CrMoP2 in P-3m1, no. 164, 1:1 superlattice / r2SCAN+rVV10 (remark: doubtful: it includes the strain energy of another functional's geometry) / ΔHf: -0.5 eV/atom
HfPtCo2Ni2 in P-4m2, 4 + 4 superlattice / PBEsol / ΔHf: -0.4 eV/atom
Cu3Au-type TiPt3 / MS-B86bl (remark: doubtful: it includes the strain energy of another functional's geometry) / ΔHf: -0.9 eV/atom
D022 TaAl3 / PET-OMAD-S (machine-learned potential) / ΔHf: -0.3 eV/atom [expt.: formation enthalpy = -26.1 kcal/mol, or -0.283 eV/atom (298 K)]